DFT results

slab model of the tetragonal HfO2 (101) surface (P42/nmc, free-standing, 2 cation layers), indexed with a = 3.6 Å, b = 3.6 Å, c = 5.2 Å, slab cell relaxed in plane, per-area values normalized to the as-cut area, no adsorbates / r2SCAN+rVV10 (remark: not checked against measurements; the film left that phase as it relaxed, and what it became depends on the search; the k-mesh can miss a band edge) / mean ionization potential (IP) of the top and bottom surfaces 7.84 eV / electron affinity averaged over both surfaces 2.63 eV / computed energy gap (counting any surface states) 5.21 eV
unsupported 8-cation-layer (100) slab cleaved from ferroelectric o-ZrO2 (Pca21), polarization along c, fluorine substituted for oxygen 2:1 on both surfaces, 2 O replaced per surface per 26 Å² cell / r2SCAN+rVV10 (remark: not checked against measurements; the k-mesh can miss a band edge) / mean ionization potential (IP) of the top and bottom surfaces 9.45 eV / electron affinity averaged over both surfaces 4.97 eV / computed energy gap (counting any surface states) 4.48 eV
free-standing (001) slab of monoclinic (P21/c) Hf0.5Zr0.5O2 with 8 cation layers, 2 H2O adsorbed on each side of the slab per 27 Å² cell, alternating Hf and Zr cation planes / HSE06 on r2SCAN+rVV10 geometries (remark: not checked against measurements; sensitive to the arrangement of H; the k-mesh can miss a band edge) / depth of the valence band maximum below the higher of the two surface vacuum levels 7.21 eV / depth of the valence band maximum below the lower of the two surface vacuum levels 6.91 eV / E_vac − E_CBM at the surface with the higher vacuum level 1.82 eV / lower-vacuum-level-side electron affinity 1.51 eV / computed energy gap (counting any surface states) 5.40 eV